Calculations on a (001)-oriented surface of tantalum aluminum oxide Ta2AlO6 (P42/mnm, tetragonal) (17.9-Å-thick slab) with vdW-DF2 (remark: doubtful: it includes the strain energy of another functional's geometry) yield a γ_surf of 1.46 J m-2.

Calculations on a neutral silicon-on-gallium antisite (4-fold site) in lanthanum palladium gallium silicide La2Pd4Ga3Si (C222, orthorhombic) (30 atoms per supercell) with DFT (PBEsol) yield a D(E) averaged from about 0.4 eV below to about 0.4 eV above EF of 0.588 states/eV per atom.

With DFT (PBEsol), we obtain for a (001)-oriented surface of cesium titanium telluride CsTiTe2 (C2/c, monoclinic) (11.8-Å-thick slab) an ionization potential of 3.98 eV.

With DFT-LDA, we obtain for Ga7NiSb8 (P-4m2) (far pair) (remark: doubtful: it includes the strain energy of another functional's geometry) an energy of the pair relative to the two isolated defects of -0.154 eV.